Si solute at the Σ9 (111)/(-1-15)[1-10] asymmetric tilt GB in fcc Cu, Cu substitutional site, 1.6 Å off the boundary plane, 1 solute/1.00 nm² by r2SCAN meta-GGA (remark: this method missed its lab check) => E_seg relative to a substitutional site in bulk Cu (negative if bound) -0.18 eV